Simulation summary

Task: estimate the HSE06 result for substitutional Si on the Ga site (site 5 of 7) in Ga7As3Sb4 (Cm) (site fraction 1/21).
Answer: computed gap between filled and empty levels 0.000 eV

Q: What does HSE06 give for a neutral Ga vacancy (site 3 of 4) in In4Ga4As3Sb5 (P1) (32-atom cell)?
A: The computed gap between filled and empty levels is 0.000 eV.